A neutral Sn vacancy (site 5 of 6) in monoclinic Sn$_3$Ge$_3$Si in Cm (42-atom simulation cell) was studied in DFT (PBEsol), where its DOS near E$_F$ (about ±0.4 eV) equals 0.215 states/eV per atom.

Within r²SCAN+D4, a neutral Ag vacancy in tetragonal BaMgAg in P4/nmm (24-atom simulation cell) is found to have a DOS near E$_F$ (about ±0.4 eV) of 0.744 states/eV per atom.

monoclinic MnFe$_6$Co$_7$ in P2/m was studied in DFT (PBEsol), where its DOS near E$_F$ (about ±0.4 eV) equals 1.048 states/eV per atom, its spin polarization around the Fermi energy equals -37.77 % and its largest single-site spin moment (m$_{max}$) equals 2.577 μ_B.

Within GAM, Zr substituting for W in trigonal TiWP$_2$ in P$\bar{3}$m1 (1 out of 9) (remark: doubtful: it relaxed to a cell whose proportions differ from the given one's by over 8%) is found to have a DOS near E$_F$ (about ±0.4 eV) of 0.403 states/eV per atom.

Within DFT (LDA), a neutral Ag-on-Se antisite in monoclinic Y$_4$AgSeS$_2$ in P2/m (32-atom simulation cell) is found to have a DOS near E$_F$ (about ±0.4 eV) of 0.550 states/eV per atom.

Au substituting for Pt in tetragonal YPtCuGa$_2$ in P4/nmm (1 out of 6) was studied in DFT (r2SCAN), where its DOS near E$_F$ (about ±0.4 eV) equals 0.453 states/eV per atom.

Within hybrid DFT (HSE06), orthorhombic Y$_2$MnPt$_3$Al$_4$ in C222 is found to have a DOS near E$_F$ (about ±0.4 eV) of 0.483 states/eV per atom, a spin polarization around the Fermi energy of -1.19 % and a largest single-site spin moment (m$_{max}$) of 4.147 μ_B.

A neutral H interstitial in RhPd8 in I4/mmm (27-atom cell) was studied in hybrid DFT (HSE06), where its DOS near E$_F$ (about ±0.4 eV) equals 1.206 states/eV per atom.

Within mBEEF, a neutral C vacancy (next to 6 V) in rhombohedral Zr$_3$V$_2$C$_5$ in R$\bar{3}$m (40-atom simulation cell) is found to have a DOS near E$_F$ (about ±0.4 eV) of 0.306 states/eV per atom.

Within r²SCAN+SOC, Ge substituting for C (next to 6 Zr) in trigonal HfZr$_3$Al$_2$C$_2$ in P3m1 (1 out of 8) is found to have a DOS near E$_F$ (about ±0.4 eV) of 0.365 states/eV per atom.

Within DFT (r2SCAN), a neutral Y vacancy in rhombohedral Y$_2$Ir$_3$Zn in R$\bar{3}$m (24-atom simulation cell) is found to have a DOS near E$_F$ (about ±0.4 eV) of 0.726 states/eV per atom.

Within HLE17, the neutral W self-interstitial in monoclinic Ta$_2$W$_3$S$_5$Se$_5$ in Cm (30-atom simulation cell) is found to have a DOS near E$_F$ (about ±0.4 eV) of 0.289 states/eV per atom.

tetragonal Mo$_3$B$_2$ in P4/mbm was studied in DFT (r2SCAN), where its DOS near E$_F$ (about ±0.4 eV) equals 0.494 states/eV per atom.

orthorhombic Fe$_3$PtPdNi$_{11}$ in Pmm2 was studied in r²SCAN+rVV10, where its DOS near E$_F$ (about ±0.4 eV) equals 0.786 states/eV per atom, its spin polarization around the Fermi energy equals -64.93 % and its largest single-site spin moment (m$_{max}$) equals 3.268 μ_B.

Within optB88-vdW, Ag substituting for Ni (site 2 of 6) in trigonal Fe$_3$Co$_2$PtNi$_6$ in P3m1 (16.7% Ag substitution) is found to have a DOS near E$_F$ (about ±0.4 eV) of 1.242 states/eV per atom, a spin polarization around the Fermi energy of -57.82 %, a net magnetic moment of the simulation cell (spin only) of 14.31 μ_B and a largest single-site spin moment (m$_{max}$) of 2.683 μ_B.

Within BEEF-vdW, tetragonal SrIr$_2$GaSn in P4/nmm is found to have a DOS near E$_F$ (about ±0.4 eV) of 0.440 states/eV per atom.

tetragonal Zr$_2$Pt$_3$NiSi$_4$ in P$\bar{4}$m2 was studied in hybrid DFT (HSE06), where its DOS near E$_F$ (about ±0.4 eV) equals 0.240 states/eV per atom.

Within DFT (PBEsol), Cr substituting for Mn in tetragonal MnFePt$_3$Ni$_3$ in P$\bar{4}$m2 (1 out of 4) is found to have a DOS near E$_F$ (about ±0.4 eV) of 0.852 states/eV per atom, a spin polarization around the Fermi energy of -3.97 %, a net magnetic moment of the simulation cell (spin only) of 37.15 μ_B and a largest single-site spin moment (m$_{max}$) of 3.618 μ_B.

hexagonal YPt$_2$Al$_3$ in P6/mmm was studied in rev-vdW-DF2, where its DOS near E$_F$ (about ±0.4 eV) equals 0.397 states/eV per atom.

Within rVV10, a neutral Pt vacancy (12-fold site) in monoclinic Ca$_3$Pt$_6$PdB$_2$ in C2/m (36-atom simulation cell) is found to have a DOS near E$_F$ (about ±0.4 eV) of 0.284 states/eV per atom.

Mn2Pd4SnSb in R-3m was studied in DFT (PBEsol), where its DOS near E$_F$ (about ±0.4 eV) equals 0.483 states/eV per atom, its spin polarization around the Fermi energy equals -14.80 % and its largest single-site spin moment (m$_{max}$) equals 3.972 μ_B.

Within DFT (r2SCAN), a neutral Si vacancy (site 2 of 3) in monoclinic Sr$_3$La$_3$Si$_4$ in C2 (30-atom simulation cell) is found to have a DOS near E$_F$ (about ±0.4 eV) of 0.518 states/eV per atom.

Within optPBE-vdW, Pt substituting for Au in cubic BaAu$_4$Bi in F$\bar{4}$3m (1 out of 16) is found to have a DOS near E$_F$ (about ±0.4 eV) of 0.373 states/eV per atom.

A neutral Ru-on-Cu antisite in orthorhombic Ru$_2$PtCuAl$_2$ in Cmmm (24-atom simulation cell) was studied in hybrid DFT (HSE06), where its DOS near E$_F$ (about ±0.4 eV) equals 0.434 states/eV per atom.